SevenNet-0 (machine-learned potential) run on RhAgCuAl (space group F-43m) finished: elastic stiffness c11 = 136.3 GPa, elastic stiffness c12 = 152.8 GPa, elastic stiffness c44 = 26.08 GPa
r²SCAN run on cubic Mn3Ga (space group Fm-3m) (remark: not the ground state; doubtful) finished: elastic stiffness c11 = 61.49 GPa, elastic stiffness c12 = 72.77 GPa, elastic stiffness c44 = 89.62 GPa